Task: estimate the PET-MAD-S 1.6 (machine-learned potential) result for CdMgO₃Zn [Imm2, #44].
Answer: lowest optical phonon at the zone centre (negative if imaginary) 85.65 cm⁻¹, mean lattice thermal conductivity at 300 K 21.59 W/(m K) and mean lattice thermal conductivity at 300 K with a single isotope of each element 22.96 W/(m K)

Q: What does r2SCAN-L give for Ag₅Mg [F4̄3m, #216]?
A: The energy of formation is 0.05 eV/atom.

Q: What does GFN1-xTB (tight binding) give for Si2CGe [Pmn21] (-1.2% uniaxial strain along [010])?
A: The volume is 16.2 Å³/atom.

Task: estimate the r2SCAN result for hafnium(IV) telluride [P6₃mc, #186] (remark: doubtful: it includes the strain energy of another functional's geometry).
Answer: energy of formation -0.99 eV/atom